{"formula": "Rb₂AgTbCl₆", "sg": "No. 14", "case": "spin-paired calculation", "xc": "r²SCAN+rVV10", "heat of formation [eV/atom]": -2.18}
{"formula": "Tl₄Ca₈FeTiNb₁₀O₃₉", "sg": "No. 1", "case": "element: O, u: Fe 0 Ti 0", "xc": "r²SCAN+U with 0 eV on Fe and 0 eV on Ti", "surface oxygen vacancy formation energy [eV]": 3.30}
{"formula": "Cu₁₈In₉Ga₈IrO₃₆", "sg": "No. 164", "xc": "r²SCANh", "magnetic moment per atom [Bohr magnetons per atom]": 0.00}
{"formula": "Ta₉S₅", "sg": "No. 129", "xc": "r2SCAN meta-GGA", "crystallographic density D_x [g/cm^3]": 12.03, "energy above the convex hull of competing phases [meV per atom]": 93, "cohesive energy of the solid [eV/atom]": 6.86, "D(E_F) [per eV per atom]": 0.51}
{"formula": "In₄Al₂S₉", "sg": "No. 4", "xc": "r²SCAN+rVV10", "incompressibility [GPa]": 33}
{"formula": "Ca4IrIn", "sg": "P-1", "xc": "r2SCAN meta-GGA", "magnetic moment per atom [Bohr magnetons per atom]": 0.00}
{"formula": "Ge3SiO8", "sg": "P3221", "xc": "HSE06 hybrid DFT", "computed bandgap [eV]": 5.85}
{"formula": "Sc₄Ti₁₅WN₂₀", "sg": "No. 83", "case": "neutral vacancy on the nitrogen sublattice (V_N), N-rich growth conditions", "xc": "r2SCAN meta-GGA", "formation energy E_f [eV]": 1.38}
{"formula": "La₃ScO₆", "sg": "No. 148", "xc": "r2SCAN meta-GGA", "heat of formation [eV/atom]": -3.71}
{"formula": "GdAg₇CdSn₃Te₄Se₈", "sg": "No. 1", "xc": "r2SCAN meta-GGA", "mean atomic volume [Å³ per atom]": 29.5}
{"formula": "Hf5Pt2Cu3In3Sn2", "sg": "R3m", "xc": "r²SCAN+rVV10", "heat of formation [eV/atom]": -0.56}
{"formula": "Rb2(NO2)Br", "sg": "Pbca", "xc": "the Bethe-Salpeter equation (on r²SCAN's bands)", "Bethe-Salpeter binding energy E_b of the first singlet exciton [eV]": 4.376, "energy of the first non-dark singlet exciton relative to the lowest singlet [meV]": 23, "exciton singlet–triplet splitting [meV]": 1078.0}
{"formula": "MgIn2O4", "sg": "P4122", "case": "(110) surface", "xc": "r2SCAN meta-GGA", "surface energy [J/m²]": 1.14}
{"formula": "LaPrNi₈Ru₂", "sg": "No. 51", "xc": "r2SCAN meta-GGA", "remark": "4f moments left out", "magnetic moment per atom [Bohr magnetons per atom]": 0.48}
{"formula": "U₄N₇", "sg": "No. 227", "xc": "r²SCAN+rVV10", "crystallographic density D_x [g/cm^3]": 11.76, "cohesive energy of the solid [eV/atom]": 6.88}
{"formula": "CsBa2LaPt2Zn2C12", "sg": "P-3m1", "xc": "r2SCAN meta-GGA", "crystallographic density D_x [g/cm^3]": 6.19, "energy above the convex hull of competing phases [meV per atom]": -1, "cohesive energy of the solid [eV/atom]": 6.05, "D(E_F) [per eV per atom]": 0.29}
{"formula": "Y2Mg3ONSe3Br", "sg": "P21/m", "case": "(203) surface", "xc": "r²SCAN+rVV10", "surface energy [J/m²]": 0.77}
{"formula": "AlSiCN", "sg": "P3m1", "case": "(11-20) surface", "xc": "r2SCAN meta-GGA", "E_vac − E_VBM [eV]": 5.35}
{"formula": "NaMgZnBeScSe₅", "sg": "No. 1", "xc": "r2SCAN meta-GGA", "crystallographic density D_x [g/cm^3]": 4.35, "energy above the convex hull of competing phases [meV per atom]": 50, "cohesive energy of the solid [eV/atom]": 3.81}
{"formula": "(112̄) Mn₃Ga₄ surface", "sg": "No. 12", "xc": "r2SCAN meta-GGA", "vacuum work function [eV]": 4.36}
{"formula": "PdPt3Pb4", "sg": "P-3m1", "case": "(11-20) surface", "xc": "r2SCAN meta-GGA", "vacuum work function [eV]": 4.34}
{"formula": "Sc2Zr2Mn3Ni3Ru2", "sg": "P-6m2", "xc": "r2SCAN meta-GGA", "crystallographic density D_x [g/cm^3]": 7.53, "energy above the convex hull of competing phases [meV per atom]": 99, "cohesive energy of the solid [eV/atom]": 5.01, "D(E_F) [per eV per atom]": 0.77}
{"formula": "Zn₁₄InGa₃O₂₀", "sg": "No. 10", "xc": "DFT (PBEsol)", "mean atomic volume [Å³ per atom]": 11.6}
{"formula": "Ta₃Pt₂", "sg": "No. 139", "xc": "r2SCAN meta-GGA", "heat of formation [eV/atom]": -0.54}
{"formula": "Ta₂WMo₂O₁₄", "sg": "No. 31", "xc": "r²SCAN+rVV10", "heat of formation [eV/atom]": -2.50}
{"formula": "BaNiAs₂O₇", "sg": "No. 14", "xc": "r²SCAN+U", "heat of formation [eV/atom]": -1.90}
{"formula": "Gd₁₂Ga₄O₂₃", "sg": "No. 6", "case": "gap: HSE06, wavelength: 589, thickness: 500", "xc": "r²SCAN with independent particles and HSE06's gap, where absorption reaches 1 per μm", "remark": "by direct transitions alone, 0.22 eV above the indirect gap", "E(α = 1 μm⁻¹) [eV]": 3.72}
{"formula": "Mn₃In₃SnSbO₁₂", "sg": "No. 146", "xc": "r²SCAN+U", "modulus of rigidity (G) [GPa]": 58, "Young's modulus E [GPa]": 155}
{"formula": "Ti8Ir4PtAu3Zn2", "sg": "Amm2", "xc": "r2SCAN meta-GGA", "remark": "the magnetic order is undecided", "largest local moment [μ_B]": 0.56, "J_s [T]": 0.00, "magnitude of the spin polarization at the Fermi level [%]": 0.00}
{"formula": "Ag₂ZnSiTe₄", "sg": "No. 82", "xc": "r2SCAN meta-GGA", "mean atomic volume [Å³ per atom]": 29.9}
{"formula": "Sr4PdO5", "sg": "I4/m", "xc": "r2SCAN meta-GGA", "incompressibility [GPa]": 102}
{"formula": "La₂SnSb₂Te₃", "sg": "No. 129", "xc": "DFT (PBEsol)", "magnetic moment per atom [Bohr magnetons per atom]": 0.00}